Simulation summary

Q: What does r²SCAN+rVV10 give for the reaction O-SnMe3* + NH3 → O-SnMe2(NH2)* + CH4 (co-reactant's ligand exchange; following O-H* + SnMe4 → O-SnMe3* + CH4; the grafted Sn is bonded to one O of the surface) on OH-terminated α-cristobalite SiO2(101) with 4.9 OH nm⁻² as single silanols (in-plane supercell area of 1.63 nm²) (remark: this method missed its lab check on barriers; a higher saddle may lie on the way)?
A: The activation energy from the adsorbed state is 1.54 eV, the energy of the transition state with respect to the infinitely separated reactants is 0.85 eV and the reverse activation barrier from an intermediate is 1.63 eV.